O6ScTaZr(100) [P42nm], 9.6 Å slab
functional: DFT-r2SCAN
calculated band gap: 4.07 eV

BNb2Ru6 [Fm-3m], titanium on the niobium site (Ti_Nb), substituted fraction x = 1/8
functional: DFT-HSE06
remark: doubtful: the average over energy may be far from the value at the Fermi level itself, and can even change the other way
density of states within about 0.4 eV of the Fermi energy: 0.408 states/eV per atom

Ba3LaO9Sn2 [P-3m1], indium on the tin site (In_Sn), substituted fraction x = 1/4
functional: DFT-HSE06
density of states within about 0.4 eV of the Fermi energy: 0.484 states/eV per atom

GaAl6P3As4 [C2/m], Zn substituting for Al (next to 5 As and 1 P), 1 in 18
functional: DFT-PBEsol
density of states within about 0.4 eV of the Fermi energy: 0.388 states/eV per atom

FeIr2Ni8(001) [C2/m], 10.9 Å slab
functional: HISS
highest spin magnetic moment among all atomic sites: 3.317 μ_B

ordered Rb0.5K0.5GeH3 [Pm]
functional: DFT-HSE06
θD from elastic constants: 200.7 K

L12 Ni3Pt(111) [Pm-3m], 8.3 Å slab
functional: DFT-r2SCAN
work function φ: 4.86 eV

BiNSr2Zn(010) [P21/m], 8.4 Å slab
functional: vdW-DF-cx
VBM depth below vacuum: 3.04 eV